Computed values

Calculations on n-type conduction in Ba4B2ON4 (No. 64) with HSE06+SOC yield a thermoelectric power at 300 K and a carrier density of 1e+18 cm⁻³ of -638 uV/K, a thermoelectric power at 300 K and a carrier density of 1e+19 cm⁻³ of -440 uV/K, a thermoelectric power at 300 K and a carrier density of 1e+20 cm⁻³ of -244 uV/K and a thermoelectric power at 300 K and a carrier density of 1e+21 cm⁻³ of -66 uV/K.

Calculations on Li4TaN3 (No. 73) with r2SCAN yield a calculated minimum vertical band gap in the presence of SOC of 3.28 eV.